Calculated properties

compound; case; theory; remark; defect formation energy, q = +2 [eV]
self-localized holes in the peroxide configuration (q = +2) in an amorphous In-Ga-O network with 2 In to every 1 Ga; E_F at the conduction band minimum, pristine-film reference, on atoms within a few Å of an O site with states at the VBM (original first shell: 1 Ga at 1.82 Å, 2 In at 2.11 and 2.25 Å); DD-PBE0; "a learned potential made the glass; not checked against measurements, and a related check on crystals missed; one site in one model"; 3.57